{"compound": "cubic Ta (elemental tantalum)", "space_group": "Im-3m", "system": "+1% biaxial strain in the (111) plane, other dimensions held", "method": "EAM (force field)", "strain energy per atom [meV per atom]": 5.225, "mean in-plane stress (negative in compression) [GPa]": 4.890}
{"compound": "rhombohedral Sc4RuPd2Zn", "space_group": "R-3m", "method": "HSEsol", "theoretical band gap [eV]": 0.00}
{"compound": "tetragonal Sr2Sc2O5", "space_group": "P4/mmm", "system": "-2% uniaxial strain along [100]", "method": "PBEsol", "remark": "doubtful", "harmonic average of the effective mass of holes over crystal directions [m₀]": 1.135}
{"compound": "Hf3Co6B3Si2Ge", "space_group": "Fmm2", "system": "-2.25% biaxial strain in the (001) plane", "method": "PBEsol", "mean atomic volume [Å³ per atom]": 11.2}